Computed values

Compound, Space group, System, Theory, Result
Al2 C2 Cr1 Ta3, No. 156, "biaxially strained by +3% in the (0001) plane, cell otherwise fixed", DFT (LDA), electronic density of states near the Fermi level (within about 0.2 eV) 0.476 states/eV per atom; strain energy E_s 33.11 meV atom⁻¹; half-trace of the in-plane stress tensor (compression negative) 12.35 GPa
H-type La2Si2O7, -, uniaxial [010] strain of -0.8%, DFT-PBEsol, static relative permittivity 14.9